Tl2KCsSe4 in I422, I422 atomic arrangement with 33% mixed pairs by r²SCAN -> total energy with respect to the I422 configuration with 100% unlike-atom pairs -5.362 meV/atom